compound, space group, case, theory, remark, surface energy per unit area [J/m2]
FeCrB8 (110) surface, #10, 9.9 Å film, DFT-PBE, doubtful, 1.85
BSbO4 (110) surface, #141, 6.7 Å film, MACE-MPA-0 (machine-learned potential), -, 0.95
Cd3Mg3S3Te2Se (10-10) surface, #157, 19.5 Å film, DFT-PBE, -, 0.24
Al3P2As (11-20) surface, #156, 9.8 Å film, DFT (r2SCAN), doubtful: it includes the strain energy of another functional's geometry, 0.97
chalcopyrite silver indium selenide (110) surface, #122, 10.7 Å film, PBEsol+D3(BJ)-ATM, -, 0.54
In2PSb (11-20) surface, #156, 4.4 Å film, DFT-PBE, -, 0.28
Ti2FeS2Se2 (001) surface, #12, 10.5 Å film, DFT-PBEsol, doubtful, 1.37
rock-salt indium nitride (001) surface, #225, 7.0 Å film, DFT (LDA), doubtful: it includes the strain energy of another functional's geometry, 1.08
B19 PtMo (001) surface, -, 14.7 Å film, MEAM (force field), -, 2.15
zinc-blende CdS, F-43m, "(110) surface, 10.3 Å film", PET-OMat-S (machine-learned potential), -, 0.36
SnInPd (11-20) surface, #156, 5.1 Å film, DFT-PBE, -, 0.62
aluminum nitride (001) surface, #225, 4.0 Å film, DFT-PBE, doubtful: it includes the strain energy of another functional's geometry, 1.22
MgPb2, P-6m2, "(11-20) surface, 6.9 Å film", DFT-PBEsol, -, 0.45
silver copper sulfide (010) surface, #63, 13.5 Å film, PET-OMAD-S+D3(BJ) (machine-learned potential), -, 0.87
niobium phosphide (110) surface, #109, 10.5 Å film, DFT-PBE, doubtful: it includes the strain energy of another functional's geometry, 2.23
potassium hexafluorotitanate (10-10) surface, #164, 19.8 Å film, DFT-PBEsol, -, 0.19
AlTaO4, C2/m, "(100) surface, 17.4 Å film", DFT-PBEsol, -, 1.57
NiPtSi2 (010) surface, #26, 17.6 Å film, PET-OMAD-S (machine-learned potential), -, 2.21
TiGeSi (110) surface, #22, 8.5 Å film, DFT-PBE, -, 1.83
Al2NiPt (100) surface, #31, 4.1 Å film, DFT-PBE, -, 1.64
magnesium silicon nitride (11-20) surface, #156, 7.7 Å film, DFT-PBEsol, -, 1.03
WNb2 (001) surface, #69, 20.6 Å film, optB86b-vdW, doubtful: it includes the strain energy of another functional's geometry, 2.44
IrRu (11-20) surface, #187, 8.1 Å film, DFT-PBEsol, -, 3.72
rock-salt zinc oxide (110) surface, -, 13.8 Å film, PBE+D3, doubtful: it includes the strain energy of another functional's geometry, 1.81
ZnMg3O4 (11-20) surface, #166, 7.5 Å film, DFT-PBEsol, -, 2.15
Al3Cu3Ru4 (100) surface, #12, 21.8 Å film, DFT-PBEsol, -, 1.54
Al2NiCo (110) surface, #123, 4.1 Å film, DFT-PBEsol, doubtful: it includes the strain energy of another functional's geometry, 2.30
KCsF2 (110) surface, #123, 8.6 Å film, PET-MAD-S 1.6+D3(BJ) (machine-learned potential), -, 0.17
NiAs-type chromium monotelluride (10-10) surface, #194, 3.5 Å film, CHGNet 0.3.0 (machine-learned potential), -, 0.36
Al3As2Sb (11-20) surface, #156, 4.2 Å film, DFT-PBE, -, 0.48
TiHfN (100) surface, #65, 13.9 Å film, DFT-PBEsol, -, 2.31
lithium tetrafluoroaluminate (110) surface, #215, 11.7 Å film, SevenNet-0 (machine-learned potential), -, 0.26